Task: estimate the r²SCAN+rVV10 result for the etch step F2(g) → 2 F (near the surface, with no covalent bond to it), with none of the surface's bonds parted, where those two aren't free atoms, but lie 2.0 Å apart as the molecule's anion (the first reaction of F2 near the C-C back bond of (*C)2(*CH)CH) on mono-H diamond(100)-(2×1), one H per dimer atom (1.01 nm² surface cell) (remark: this method missed its lab check on barriers; another bond may react more easily; no saddle was found).
Answer: reaction barrier with respect to the path's starting point 0.00 eV

Q: What does DD-RSH-CAM give for substitutional vanadium on the germanium site in α-quartz GeO<sub>2</sub> (remark: this method missed its lab check)?
A: The highest stable charge state is 1 e and the lowest stable charge state is -1 e.

Q: What does rev-vdW-DF2//r²SCAN+rVV10 give for the etch step Cl2(g) → Cl (on a further Ge) + Cl (on the site's neighbour Ge), with the surface's Ge-Ge and Ge-Ge parted, and Ge-H formed (the first reaction of Cl2 near the Ge-Ge back bond of (*Ge)3GeH) on (111)-oriented germanium in which every top surface atom carries one H atom (1.25 nm² surface cell) (remark: r2SCAN+rVV10 missed its lab check on barriers; a lower path may exist; another bond may react more easily)?
A: The activation barrier relative to the adsorbed reactants is 0.25 eV, the ΔE<sub>TS</sub> vs. isolated reactants is -0.08 eV, the reverse activation energy is 1.05 eV and the overall E<sub>a</sub> (max. rise from any state to a later state) is 0.25 eV.

Q: What does RPBE give for a single Mn adatom on bare CoSi2(111), ending in a Si-Co-Si trilayer (remark: the same calculation in r2SCAN+rVV10 missed its lab check on barriers)?
A: The minimum activation energy for surface diffusion by hopping is 1.215 eV.

Task: estimate the r²SCAN ΔSCF on r²SCAN+rVV10 geometries result for a surface O atom (bonded to 2 Hf, and to Hf of the adsorbate; 0.1 Å below the adsorbate-free surface's top heavy atom; O-Hf 2.05 to 2.15 Å, O-adsorbate Hf 2.03 Å; one of 2 alike) beside the adsorbed product of the step O-H* + O-Hf(NMe2)3* → (O)2Hf(NMe2)2* + HNMe2 (earlier: Hf(NMe2)4 binds at O-H and loses NMe2 as HNMe2) on hydroxylated monoclinic HfO<sub>2</sub> (001) facet with 7.6 μ-OH groups per nm² (areal coverage of 0.95 per square nanometer) (remark: its lab check passed, but had no case like this; the product may have lower forms).
Answer: O 1s BE (vs. E<sub>vac</sub> of the adsorbate-free surface, one-point calibration to experiment) 535.05 eV, XPS chemical shift of O 1s from the substrate component -0.25 eV, initial-state part of BE(O 1s) − BE(substrate O 1s) -0.33 eV and relaxation contribution to the O 1s chemical shift with respect to the substrate peak 0.08 eV

Task: estimate the optB86b-vdW on r²SCAN geometries result for substitutional silver on the hafnium site (Ag<sub>Hf</sub>) in HfC [Fm-3m, no. 225] (rich limits from the elemental reference phases or the onset of spontaneous vacancy formation, neglecting secondary compound phases) (remark: not checked against measurements).
Answer: solution energy of Ag under Hf-rich conditions, relative to bulk Ag 6.79 eV and solution energy of Ag under C-rich conditions, relative to bulk Ag 5.37 eV

Q: What does one-shot HSE06 on r²SCAN+rVV10 orbitals and geometries give for an antipolar Pbca Hf<sub>0.5</sub>Zr<sub>0.5</sub>O<sub>2</sub> (201) slab in vacuum (12 cation layers) (bare slab with cations ordered in alternating Hf and Zr planes, Miller indices for a 10.0 × 5.2 × 5.1 Å cell) (remark: not checked against measurements)?
A: The surface energy per unit area (mean of both faces) is 1.51 J/m^2, the energy difference E − E<sub>m</sub> (m: bulk monoclinic P21/c phase) is 347.9 meV per cation and the parent-crystal ΔE vs. bulk monoclinic (P21/c) is 54.8 meV per cation.

Task: estimate the HSE06 on r²SCAN geometries result for a Ga atom (bonded to 4 O; 3.76 Å from the defect) at an O vacancy holding one H (charge -1; as H on metal; the missing O was bonded to 2 In and 1 Ga; nearest metals In at 1.9 Å, Ga at 1.9 Å, In at 2.4 Å, Zn at 2.6 Å and Zn at 3.3 Å) in a-InGaZnO (In:Ga:Zn = 2:1:3) (remark: such values missed their lab check; a learned potential made the glass; it may ionize in a larger cell; metals trap two of the electrons, and in HSE06 such forms are almost never as stable as charge +1).
Answer: C_Q(⁷¹Ga) 18.8 MHz

Q: What does LAK on r²SCAN geometries give for an In atom (bonded to 5 O; to 6 O without the defect; 2.44 Å from the defect) at an O vacancy (charge 0; the missing O was bonded to 4 In; nearest metals In at 1.7 Å, In at 1.9 Å, In at 2.3 Å, In at 2.4 Å and Ga at 3.5 Å) in a-InGaO (In:Ga = 2:1) (remark: such values missed their lab check, which had only other elements; a learned potential made the glass; it may ionize in a larger cell)?
A: The C_Q(¹¹⁵In) is 246 MHz.

Task: estimate the TASK result for an O vacancy near the interface of amorphous La2O3 on amorphous HfO2 (4.9 Å into the amorphous La2O3 from interface 1, at a site bonded to 4 La) (remark: one site in one model; not converged with the cell's size; the same calculation in HSE06 missed its lab check).
Answer: Hubbard U of the defect level, U_eff, with q = 0 as the middle charge state 0.18 eV

Task: estimate the r²SCAN result for P21/c Hf<sub>0.5</sub>Zr<sub>0.5</sub>O<sub>2</sub> with 6.25% of the cations replaced by Pr, charge-balanced by O vacancies at 1.56% site concentration (zero stress, one Hf<sub>15</sub>Zr<sub>15</sub>Pr<sub>2</sub>O<sub>63</sub> special quasirandom structure (SQS)).
Answer: tr(ε^S)/3 (static, relative) 19.2, minimum principal value of the static relative permittivity tensor at fixed strain 16.0, intermediate principal low-frequency dielectric constant at constant strain, ionic plus electronic 20.0 and largest eigenvalue of the static dielectric tensor at fixed strain 21.6

Task: estimate the LDA result for Y,H-codoped monoclinic HfO<sub>2</sub> (P21/c) with Y on 3.12% of cation sites and H on 1.56% of anion sites (zero stress, one Hf<sub>31</sub>YO<sub>63</sub>H special quasirandom structure (SQS)).
Answer: tr(ε^S)/3 (static, relative) 17.2, minimum principal value of the static relative permittivity tensor at fixed strain 14.2, intermediate principal low-frequency dielectric constant at constant strain, ionic plus electronic 17.9 and largest eigenvalue of the static dielectric tensor at fixed strain 19.6

Q: What does r²SCAN on r²SCAN+rVV10 geometries give for an N atom (bonded to 2 C and Sn; N-C 1.45 Å, N-Sn 2.07 Å) of intact adsorbed Sn(NMe2)4 on clean, distorted cubic TaN(100) surface (areal coverage of 0.65 per square nanometer) (remark: the thin slab distorts; the surface is metastable, as it has a lower form; at best metastable, as a reacted form is lower)?
A: The Bader atomic charge q(N) in the electronic ground state is -1.29 e.

Q: What does r²SCAN+rVV10 + harmonic transition-state theory on rescaled r²SCAN geometries and vibrations give for I migration by the interstitial mechanism in IrO2 [P42/mnm] (in the fastest direction, along [001], under 1 bar of I2, as if the solution stayed dilute and no compound formed) (remark: not checked against measurements; the small cell strains the interstitial, raising its energy; in at least one functional the barrier is too small to resolve; reaching this path from the most stable site may cost more)?
A: The log₁₀[Φ/(atoms m⁻¹ s⁻¹)] at 100 °C is -98.8, the log₁₀[Φ/(atoms m⁻¹ s⁻¹)] at 400 °C is -47.3 and the log₁₀[Φ/(atoms m⁻¹ s⁻¹)] at 800 °C is -23.4.

Task: estimate the r²SCAN result for substitutional lithium on the gallium site (Li<sub>Ga</sub>) in wurtzite GaN [P6<sub>3</sub>mc, no. 186] (charge state -2, C_3v symmetry).
Answer: ⟨d(Li–N)⟩ over 4 N neighbors of the defect Li 2.026 Å and net spin magnetic moment 0 μB

Q: What does PBE0-D3(BJ)/SMD//B3LYP-D4 give for the reaction of SiHF<sub>2</sub>-SiH<sub>3</sub> with H<sub>2</sub>O<sub>2</sub>/HF in water (Si-Si bond oxidation, silicon cluster model) (+3 explicit H2O, [preassociated etchant] = 1 M, stepwise oxidation) (remark: this method missed its lab check)?
A: The free energy of the pre-reaction complex with respect to the isolated reactants at 25 °C is 25.4 kJ mol⁻¹, the ΔG<sub>IM</sub> relative to the sum of the isolated reactants (adduct intermediate, T = 25 °C) is 33.6 kJ mol⁻¹, the ΔG(TS2) vs. separated reactants, 2 Si–O bonds forming, Si–Si breaking, O–O breaking, T = 25 °C is 48.3 kJ mol⁻¹ and the Gibbs energy ΔG of the post-reactive complex relative to the reactants at infinite separation (25 °C) is -525.7 kJ mol⁻¹.